Simulation summary

* α-cristobalite SiO2(101) with 4.9 single silanols per nm², band of the bend of CH bonded to two C and Hf (the 5th highest in wavenumber of 6 such; 4 modes per cell) at the reacting site after the step O-H* + HfCp2Me2 → O-Hf(C5H5)2Me* + CH4, 1.6 nm² cell: DFT-PBEsol (remark: not checked against measurements; the product may have lower forms) infrared intensity (per cell, field normal to the surface) 53 km/mol